Computed values

Ir(111), with a quarter layer of O in fcc hollows (2×2), Co atom (in C10H10Co2O4; bonded to 5 C and Co) of reacted dicobalt hexacarbonyl tert-butylacetylene (split into C10H10Co2O4 (on Ir), CO (on Ir and O) and CO2 (with O from the slab, with no bond to the surface)), coverage 0.98 per nm²
functional: r2SCAN ΔSCF on r2SCAN+rVV10 geometries
remark: not checked against measurements; other products may be lower; less sure for a transition metal in a compound
initial-state part of the Co 2p3/2 shift (relative to Co bonded to 5 C and Co in gaseous CCTBA, after adding the adsorbate-free surface's work function): 0.20 eV